Calculations on neutral interstitial Ga in Ga<sub>12</sub>TiY<sub>3</sub> (P4/mmm) (32-atom supercell, referenced to the pure elements) with SCAN+rVV10 (remark: doubtful: it includes the strain energy of another functional's geometry) yield a formation energy of 0.35 eV.
With HSE06, we obtain for Ta9VMo6 (P4mm) (middle pair) a density of states within about 0.4 eV of the Fermi level of 0.747 states/eV per atom.
Calculations on a neutral Sb vacancy defect in SbSe (C2/m) (supercell size: 36 atoms, chemical potential limit: Sb-rich) with rev-vdW-DF2 yield a formation energy of 0.76 eV.
Calculations on Pb<sub>3</sub>Zn<sub>2</sub>Pt<sub>6</sub>Sb (Pm) with HSE06 yield a volume of 19.9 Å³ per atom.